Simulation summary

gaseous In(OH)3, name: trihydroxoindium; G0W0@ωB97X-D3(BJ)//ωB97X-D3(BJ); E_B of occupied level 1 (numbered from the HOMO, degenerate levels grouped) 11.5 eV
MgSiO3 in the amorphous state, one He atom, at one cell's bottleneck, in a ring of 3 Mg, 1 Si and 4 O atoms, centred 2.02 Å from the nearest atom of the undisturbed glass, closest contact He to O 2.15 Å; transition-state theory on r2SCAN+rVV10 (remark: not checked against measurements; a learned potential made the glass; uncertain by an order of magnitude or more; a real film may be far more permeable); log₁₀[P/(mol m⁻¹ s⁻¹ Pa⁻¹)] (that cell, dilute gas, 25 °C) -26.6; log₁₀[P/(mol m⁻¹ s⁻¹ Pa⁻¹)] (that cell, dilute gas, 200 °C) -21.6; log₁₀[P/(mol m⁻¹ s⁻¹ Pa⁻¹)] (that cell, dilute gas, 400 °C) -19.0; log₁₀[P/(mol m⁻¹ s⁻¹ Pa⁻¹)] (that cell, dilute gas, 900 °C) -16.4
low-cristobalite SiO2(101) (single-silanol coverage: 4.9 nm⁻²), band of the O-H stretch of weakly hydrogen-bonded OH bonded to Si (the higher in wavenumber of 2 such; 2 modes per cell) at the reacting site before the step O-SiMe3* + SiCl4 → O-SiCl3* + SiMe3Cl (earlier: SiMe3(NMe2) binds at O-H and loses NMe2 as HNMe2), 1.6 nm² supercell; DFT (PBEsol); avg. bond length (stretching bonds) 0.980 angstrom
amorphous In-Zn-O with In:Zn = 1:5, Zn atom (bonded to 4 O; 1.93 Å from the defect) at an O vacancy (charge +2; the missing O was bonded to 1 In and 3 Zn; nearest metals Zn at 1.7 Å, Zn at 1.9 Å, Zn at 2.5 Å, In at 2.7 Å and Zn at 3.3 Å); LAK on r2SCAN geometries (remark: such values missed their lab check; a learned potential made the glass; includes a lasting rearrangement of the glass); C_Q(⁶⁷Zn) 18.4 MHz
near-interface V_Ga at the Al2O3/In0.5Ga0.5As(001) interface, As-terminated, 8.3 Å into the In0.5Ga0.5As from interface 1, the upper As-terminated (001) face of In0.5Ga0.5As against Al2O3, at a site bonded to 4 As, Fermi level at the VBM of In0.5Ga0.5As, against α-Ga; HISS (remark: one site in one model; a hybrid's energy for a metal is a doubtful reference; not checked against measurements); E_f (q = -3) 5.81 eV
O vacancy with added H near the amorphous HfO2/amorphous SiO2 interface (model 2), 0.3 Å into the a-HfO2 from interface 1; TASK (remark: one site in one model; a metastable level in HSE06; the same calculation in HSE06 missed its lab check); ε(0/-1) − E_VBM, a-HfO2 3.62 eV
the aqueous cleavage of the B-O bond of B(OH)2-OSi(OH)3 (a cluster model of borosilicate glass) by water, 1 further explicit water, in pure water, associative path; PBE0-D3(BJ)/SMD//B3LYP-D4 (remark: this method missed its lab check; the change with temperature is unreliable); log10(k_Eyring/s⁻¹) per bond at 80 °C in pure water 0.1; log10(k_Eyring/s⁻¹) per bond at 160 °C in pure water 1.0
In2O3 in the amorphous state, O atom (bonded to 4 In; 3.71 Å from the defect) at an O vacancy (charge +2; the missing O was bonded to 3 In; nearest metals In at 2.1 Å, In at 2.2 Å, In at 2.5 Å, In at 3.4 Å and In at 3.8 Å); DFT (r2SCAN) (remark: not checked against measurements; a learned potential made the glass; without the cell's charged background, about 0.2 eV higher per unit of positive charge; with the core hole its sign may differ); initial-state O 1s binding energy relative to the average for oxygen in the defect-free film -0.17 eV; initial-state contribution to the O 1s binding energy shift, referenced to the same atom with no defect present -0.14 eV